Within GGA-PBE, Pb2SnTiO6 (No. 25) is found to have an a-axis lattice constant of 3.868 Å, a cell parameter along the b axis of 7.736 Å, a cell length c of 4.960 Å, a ρ of 7.575 g/cm³, an average distance from each atom to its closest neighbor of 2.039 Å and a shortest interatomic distance involving Pb of 2.482 Å.